Formula	Symmetry	Theory	Width of the energy range where the principal components of Re ε differ in sign [eV]	Mean ε2 over 800–2500 nm (interband only, no Drude term)
Rh2CuZn	C2/m	DFT (r2SCAN)	0.00	48
Hf6AlP2	P-62m	DFT (r2SCAN)	0.00	30
Sc2Rh5AgB2	P4/mbm, tetragonal	DFT (r2SCAN)	0.00	27
PdCuAl2	P4/mmm, tetragonal	DFT (r2SCAN)	0.00	21
Ca2AgAu3Sn4	P-4m2, tetragonal	DFT (r2SCAN)	0.00	27
Ti3CuC	Cmcm, orthorhombic	DFT (r2SCAN)	0.00	39
BaRhIn5	P4/mmm, tetragonal	DFT (r2SCAN)	0.00	38
Sr2Ni3AuSb4	P-4m2, tetragonal	DFT (r2SCAN)	0.00	30